Computed values

[r²SCAN] ordered Ba₀.₅Sr₀.₅Te (R3m, rhombohedral): a = 4.766 Å, c-axis length = 24.95 Å, mass density = 4.873 g/cm³, average nearest-neighbor distance = 3.404 Å
[HSE] K₄H₂ClBr (P2/m, monoclinic), ε_biax = +1.5% in the (001) plane: a = 7.621 Å, lattice parameter b = 4.397 Å, c-axis length = 7.501 Å, mass density = 1.922 g/cm³, average nearest-neighbor distance = 3.028 Å, minimum first-shell distance around K = 2.961 Å